DFT results

* MnRuIrSi (F4̄3m): r2SCAN shear modulus of elasticity 121 GPa, E-modulus 314 GPa
* Ba₂Sr₂Ni₈V₇MoO₃₂ (P1): r²SCAN+U shear modulus of elasticity 49 GPa, E-modulus 127 GPa
* HfTi₂O₆ (C2/m): r2SCAN shear modulus of elasticity 51 GPa, E-modulus 139 GPa
* ordered Ba₀.₅Ca₀.₅Pd₂Si₂ (C2): r2SCAN shear modulus of elasticity 28 GPa, E-modulus 78 GPa